Computed values

Crystal  Space group  System  Theory  Remark  Mean electron mass [m_e]  measured
Cd4HgTeSSe3  Pm  -  HLE17  -  0.11  -
LiBa4Bi3O12  Im-3m  -  PBEsol  -  0.26  -
In2SeS  Pmn21  -  r²SCAN+D3(BJ)  -  0.15  -
KTl2F7  Cmmm  -  vdW-DF2  -  0.41  -
HgS  Pnma, orthorhombic  -  HSE06+D3(BJ)  doubtful  0.34  HgS (β, F-43m): electron mass = 0.028 m_e
V2BiAlO8  P-1, triclinic  -  r2SCAN  doubtful  2.36  -
YCuHf2N4  Cmcm  -  r2SCAN  -  0.55  -
CaMoO4  P4/nbm  -  r2SCAN  -  1.63  -
MgS2C2O6F6  R-3, rhombohedral  -  TASK  -  2.58  -
Fe3In2Si3  P-1  -  r2SCAN  doubtful: the gap is so narrow that the bands may be inverted  2.86  -
YCuSnS3  Ama2  -  PBEsol  doubtful  0.83  -
ordered Al0.625In0.125Ga0.25Sb0.5As0.5  P1, triclinic  -  r2SCAN  -  0.22  -
AuAlClBr3  P1  -  r²SCAN+D3(BJ)  -  0.43  -
β-InSe  -  2D form, 1 layer thick  LDA  -  0.16  -
ordered In0.4Al0.6P  C2, monoclinic  -  PBEsol  doubtful  0.34  -
ScLaO3  P-6m2, hexagonal  -  mBEEF  -  0.58  -
ordered SrS0.2Se0.8  I4/mmm, tetragonal  -  LDA  doubtful  0.38  -
ZnLiNaTe2  P3m1, trigonal  -  HSE06  -  0.14  -
La2GeI2  P-3m1  sheet, 2 layers  r²SCAN+rVV10  -  0.30  -
Pb4O2SBr2  C2/m, monoclinic  -  HSE06  -  0.27  -
TeAsI  P21/m, monoclinic  -  r²SCAN+rVV10+SOC  -  0.26  -
CdK2GeSe2S2  C2, monoclinic  -  r2SCAN  -  0.54  -
PbSnLa2Cs2F12  P3, trigonal  -  rSCAN  -  0.91  -
In4AlP5  I-4m2  -  LDA  -  0.09  -